DFT results

Zr$_3$W$_3$Al$_2$C$_4$ (No. 156), Ti$_\text{Zr}$ center (site 2 of 3), 1 out of 12 by r2SCAN+SOC (remark: doubtful: it includes the strain energy of another functional's geometry) => energy of substitution -0.06 eV
L12 Fe3Al (Pm-3m), Pd substituting for Fe, 4.17% Pd by r2SCAN meta-GGA => average distance from the dopant site to its 12 nearest neighbors 2.623 Å, change in cell volume per atom 1.234 %
Rb$_2$K$_2$Mg$_4$BiSb$_3$ (No. 107) by PET-OMAD-S (machine-learned potential) => bulk modulus 20 GPa
MgGaAlO$_4$ (No. 12), Al$_\text{Mg}^{×}$ center, 42-atom simulation cell by HSE06 hybrid DFT => calculated largest eigenvalue gap in the neighborhood of the Fermi level 4.942 eV, calculated occupied-unoccupied gap 0.000 eV
ordered PtS$_{1.5}$Te$_{0.5}$ (No. 1) by r2SCAN+D3(BJ) => unit-cell edge length a 3.678 Å, length of lattice vector b 6.322 Å, length of lattice vector c 6.321 Å, density 8.482 g/cm^3, mean nearest-neighbor separation 2.433 Å, average bond length from S to its 3 closest atoms 2.422 Å
(010)-oriented ordered PbSnSe$_{0.5}$Te$_{1.5}$ surface (No. 12), 6.7 Å thick layer by HISS (remark: doubtful: it includes the strain energy of another functional's geometry) => specific surface energy 0.48 J/m²
As$_2$Te$_5$ (No. 12) by r2SCAN+D3(BJ) => mean density of states in a window of roughly ±0.4 eV centred on E$_F$ 0.180 states/eV per atom
1T-PtSe$_2$ by rev-vdW-DF2 => unit-cell edge length a 3.784 Å, length of lattice vector c 4.980 Å, density 9.493 g/cm^3, mean nearest-neighbor separation 2.539 Å, average interlayer distance d 4.980 Å [expt.: a = 3.72, c = 5.06 Å (CdI2 type (C6)), density 9.53 g/cm³]
Ba3Fe3Si2TaO14 (P321), neutral Ta-on-Fe antisite, 46-atom cell by HSE06 hybrid DFT (remark: not the ground state) => calculated largest eigenvalue gap in the neighborhood of the Fermi level 2.401 eV, calculated occupied-unoccupied gap 0.311 eV, total magnetization of the cell 23 μB, largest local magnetic moment (spin contribution) 4.007 μB
BaSrZnP2 (Cmc21) by r2SCAN meta-GGA => unit-cell edge length a 4.295 Å, length of lattice vector b 16.72 Å, length of lattice vector c 7.510 Å, density 4.339 g/cm^3, mean nearest-neighbor separation 2.745 Å, shortest interatomic distance 2.495 Å
(001)-oriented AgGaOS surface (No. 14), 11.6 Å thick layer by r2SCAN meta-GGA => calculated direct band gap 2.061 eV
CoNiTe$_4$ (No. 12) by rMS-RPBEl => calculated band-gap energy 0.00 eV